When an In atom (bonded to 5 O; 3.55 Å from the defect) at an O vacancy holding one H (charge +1; as H on metal; the missing O was bonded to 4 In; nearest metals In at 2.1 Å, In at 2.1 Å, In at 2.4 Å, In at 2.5 Å and In at 3.5 Å) in amorphous In<sub>2</sub>O<sub>3</sub> (a-In<sub>2</sub>O<sub>3</sub>) is calculated with LAK on r²SCAN geometries (remark: such values missed their lab check, which had only other elements; a learned potential made the glass), the quadrupole coupling C_Q of ¹¹⁵In is 230 MHz. We ran HSE06 ΔSCF on r²SCAN+rVV10 geometries on a Si atom (in C4H12NSi; bonded to 2 C and N, and to C of the surface) of reacted SiMe3(NMe2) (split into C4H12NSi (on C and Si) and CH3 (on Si)) on non-passivated (11-20) surface of 4H-SiC (adsorbed at a surface density of 0.93 × 10¹⁴ per cm²) (remark: not checked against measurements; other products may be lower) and found that its core-level Si 2p3/2 binding-energy shift (relative to Si bonded to N and 3 C in gaseous SiMe3(NMe2)) is 0.98 eV. When the reaction Al-O + NH3 → Al-NH2 + H-O of one molecule with one Al-O bond in amorphous Al3O3N (at one 1.98 Å bond picked for a low transition state, with the attacked Al bonded to 4 O and 1 N, and the leaving O to 3 Al at angles of 89° and 138° to the bond) is calculated with r²SCAN+rVV10 (remark: not checked against measurements; a learned potential made the glass; other bonds change too; the search is unsure in glasses with a metal), the energy of the molecule beside the bond before it reacts (relative to the free gas and the empty glass) is 0.40 eV. We ran transition-state theory on PBEsol with r²SCAN+rVV10's prefactor on a single Pd adatom at a B step (with a triangular microfacet) of Au(111) (remark: the same calculation in r2SCAN+rVV10 missed its lab check on barriers; the prefactor is assumed, and may be tenfold off) and found that its rate per path of descending the step by exchange (25 °C) is 9e+06 s⁻¹, its rate per path of descending the step by exchange (100 °C) is 1.1e+08 s⁻¹, its rate per path of descending the step by exchange (250 °C) is 1.9e+09 s⁻¹ and its rate per path of descending the step by exchange (400 °C) is 9.2e+09 s⁻¹. When the reaction AlH(N(CH3)3)* → Al(N(CH3)3)* + H* on Al-terminated NiAl(100) is calculated with harmonic transition-state theory on optB88-vdW//rev-vdW-DF2 (remark: the same calculation in rev-vdW-DF2 missed its lab check on barriers), the log10 of the forward rate constant in s⁻¹ (200 °C) is 10.4, the log10 of the forward rate constant in s⁻¹ (300 °C) is 10.9, the log10 of the forward rate constant in s⁻¹ (400 °C) is 11.3 and the log10 of the backward rate constant in s⁻¹ (300 °C, per site at unit coverages) is 7.1. We ran r²SCAN+rVV10 on Al/V co-substituted Pca2₁ ZrO<sub>2</sub> (Al on 3.12% of cation sites, V on 3.12% of cation sites) (fully relaxed (zero stress), one Zr<sub>30</sub>AlVO<sub>64</sub> SQS realization, single ferroelectric domain, Voigt axes 1 ∥ long lattice vector and 3 ∥ P counted from fluorite) (remark: not checked against measurements) and found that its elastic constant C44 is 75 GPa, its elastic constant C55 is 70 GPa and its elastic constant C66 is 105 GPa. We ran LAK on r²SCAN geometries on an O atom (bonded to 1 In, 1 Ga and 2 Zn; to 2 In, 1 Ga and 1 Zn without the defect; 2.57 Å from the defect) at interstitial H (charge -1; as H on metal; nearest metals Ga at 1.8 Å, In at 1.9 Å, Ga at 2.6 Å, In at 2.8 Å and Zn at 3.5 Å) in a-InGaZnO<sub>4</sub> model prepared by cooling at 3 K/ps (remark: such values missed their lab check; a learned potential made the glass; usually not the lowest form at this charge; includes a lasting rearrangement of the glass; the sign means little, as η is near 1) and found that its quadrupole coupling C_Q of ¹⁷O is -2.90 MHz. We ran r²SCAN+rVV10 on one He atom in non-crystalline SnO<sub>2</sub> (lowest-energy interstitial site of one cell, centre 2.41 Å from the nearest pristine host atom, shortest contact with the host He···O 2.47 Å, static configuration) (remark: a learned potential made the glass) and found that its Bader charge of He is -0.02 e, its largest displacement of an atom of the glass is 0.06 Å and its strain energy of the glass is 0.01 eV.